K3Mg2ZnF9 (P-3m1, #164) by r²SCAN → formation energy from the elements -3.3 eV/atom